DFT results

Task: estimate the ωB97X-D3(BJ) result for the gas-phase ligand exchange TiH(N(CH3)2)2Cl + SiH4 → TiH2(N(CH3)2)2 + SiH3Cl.
Answer: Ti-H distance (new bond, first product) 1.72 Å, Mayer bond order of the new Ti-H bond in the first product 0.94, partial atomic charge (Hirshfeld) on Ti in product 1 0.42 e, r(Si–Cl) for the bond formed in the second product 2.05 Å, Mayer bond order of the new Si-Cl bond in the second product 1.13 and Hirshfeld charge of the silicon atom in the second product 0.34 e